Q: What does r2SCAN+rVV10 give for orthorhombic AuSbS [Pnma]?
A: The shear modulus is 9 GPa and the Young's modulus is 25 GPa.

Q: What does DFT (r2SCAN) give for orthorhombic platinum silicide Pt4Si [Cmmm]?
A: The shear modulus is 70 GPa and the Young's modulus is 192 GPa.

Q: What does DFT (r2SCAN) give for Sr2MgPt7P3 [I-4m2]?
A: The volume is 17.5 Å³/atom.

Task: estimate the DD-r2SCANH with spin-orbit coupling result for orthorhombic Ga2GeO5 [Cmcm].
Answer: excess of the least direct gap over the band gap by DD-r2SCANH 0.22 eV